## CH3C(CH2)NCHC_ad → CH2C(CH2)NCHC_ad + H_ad on δ-Ni2Si (100) (Ni-terminated, axes b < a < c)
RPBE//rev-vdW-DF2 results
remark: not checked against measurements; the surface itself rearranges
reaction energy at infinite separation of the adsorbed species: 0.47 eV

## silicon, O–vacancy complex (O_i–Va_Si), charge -1, spin 1/2, about C2v symmetry, nucleus: Si with 4 Si at 2.36 to 2.37 Å, 6.08 Å from the atom with the most spin, mean of 2 alike
DFT-HSE06 results
Voronoi spin population of the atom: 0.013 electrons
integrated s spin density inside the atomic PAW sphere: 0.001 electrons
local p-channel spin population (PAW-sphere projection): 0.005 electrons

## amorphous InGaZnO4, In atom (bonded to 5 O and 1 H; to 6 O without the defect; 2.31 Å from the defect) at an O vacancy holding one H (charge -1; as H on metal; the missing O was bonded to 1 In, 2 Ga and 1 Zn; nearest metals Ga at 1.8 Å, Ga at 2.1 Å, In at 2.3 Å, Zn at 2.4 Å and In at 3.7 Å)
DFT-r2SCAN results
remark: not checked against measurements; a learned potential made the glass; metals trap two of the electrons, and in HSE06 such forms are almost never as stable as charge +1; without the cell's charged background, about 0.2 eV higher per unit of positive charge; with the core hole its sign may differ
initial-state In 1s core-level binding energy shift relative to the In average in the defect-free film: 0.53 eV
initial-state ΔBE(In 1s) vs. the same atom without the defect: 0.51 eV

## dehydrated a-SiO2 (strained, exposed Si sites, 1.4 free OH nm⁻²), surface Si atom (bonded to 3 O, and to F of the adsorbate; 1.3 Å below the adsorbate-free surface's top heavy atom; one of 2 alike) beside reacted ClF3 (split into ClFO (with O from the slab, with no bond to the surface) and 2 × F (on Si)), coverage 0.69 per nm²
PBEsol ΔSCF on r2SCAN+rVV10 geometries results
remark: its lab check passed, but had no case like this; one small patch, and a learned potential made the glass; the surface is metastable, as it has a lower form; other products may be lower
BE(Si 2p3/2) relative to E_vac of the surface prior to adsorption (single-line experimental calibration): 109.18 eV
ΔEB(Si 2p3/2) relative to the substrate line: 0.61 eV

## CH3C(C)CHC(C)CH2 on Ru(0001)
r2SCAN+rVV10//rev-vdW-DF2 results
remark: the same calculation in rev-vdW-DF2 missed its lab check
formation energy with CH4(g) and H2(g) as reference states: 5.95 eV

## bond scission of adsorbed CH3NCH that gives CH2NCH* and H* on iridium (111)
r2SCAN+rVV10//rev-vdW-DF2 results
remark: not checked against measurements
reaction energy at infinite separation of the adsorbed species: 0.16 eV

## an O vacancy near the interface of orthorhombic Hf0.5Zr0.5O2(100) on amorphous SiO2, 0.3 Å into the orthorhombic Hf0.5Zr0.5O2 from interface 1, total charge +2, reaction: H in the O vacancy + H on a nearby anion → the vacancy + H2
DFT-HSE06 results
remark: one path at one site in one model; an end point may not be fully relaxed; the path dips below its end; not checked against measurements
ΔE_rxn: -0.36 eV

## asymmetric 48.9° grain boundary (1 -4 0)/(-10 -2 7) (Σ51) in bcc W
RPBE results
remark: not checked against measurements
γGB: 2.6 J m⁻²